Computed values

Formula & Case & Functional & Remark & Core-level Ir 4f7/2 binding energy (from the Fermi level, calibrated to one measured line) [eV] & Core-level Ir 4f7/2 binding-energy shift (relative to the substrate's own line) [eV] \\
\hline
clean (111) surface of iridium & surface Ir atom (bonded to 9 Ir, and to C of the adsorbate; 0.1 Å above the adsorbate-free surface's top heavy atom; one of 3 alike) beside intact adsorbed Ir(acac)3, coverage = 0.63/nm2 & PBEsol ΔSCF on r2SCAN+rVV10 geometries & its lab check passed, but had no case like this & 60.43 & -0.37 \\